compound  symmetry  functional  magnetization M [μB per atom]
KLiO2  Cmc21  r²SCAN  0.00
Sr$_{2}$AlS$_{3}$  C2/m  r²SCAN  0.00
TlInO$_{2}$(OH)$_{2}$  Pm  r2SCAN+rVV10  0.00
Zr2Ti6CrMn6Fe9  R-3m  r²SCAN  1.00
CuCrF$_{7}$  C2/m  r2SCAN+U+rVV10  0.00
WSeF$_{2}$  Pccn  r2SCAN+U+rVV10  0.00
MnSiO$_{4}$  I4$_{1}$md  HSE06  0.00
Pt4Si  P-421c  r²SCAN  0.00
Pd$_{2}$HfO$_{5}$  P2$_{1}$  r²SCAN  0.00
Hg$_{4}$InSbSe$_{4}$  R3m  r2SCAN+rVV10  0.00
Cs$_{2}$KAu$_{3}$Bi$_{2}$  P2$_{1}$/m  r²SCAN  0.00
Li$_{2}$CdGe  Fm$\bar{3}$m  r2SCAN+D4  0.00
Th$_{2}$Tc$_{2}$Ga  Immm  r²SCAN  0.00
Cu$_{2}$IrWRe$_{2}$S$_{8}$  I$\bar{4}$2m  r²SCAN  0.00
LaVS$_{4}$  P$\bar{1}$  r2SCAN+rVV10  0.00
yttrium disulfide  P2$_{1}$/c  r²SCAN  0.00
NaReSiO$_{6}$  P$\bar{1}$  r²SCAN  0.00
Ba$_{13}$Nb$_{6}$Mo$_{10}$O$_{48}$  C2  PBEsol  0.00
Li$_{3}$Te$_{2}$  P6/mmm  r²SCAN  0.00
Be2GeON2  P-4m2  r²SCAN  0.00
α-diplatinum silicide  -  r²SCAN  0.00
CoBe$_{2}$Si  I$\bar{4}$m2  r²SCAN  0.00
Sr4Ca2Pb2NF  I4/mmm  r²SCAN  0.00
FeReF$_{7}$  C2/m  r2SCAN+U+rVV10  0.00